First-principles data

triclinic BiIn2Sb3Te9 (P1), neutral Te vacancy (V_Te) (site 7 of 9), 30-atom cell
functional: SG4
density of states within about 0.4 eV of the Fermi level: 0.321 states/eV per atom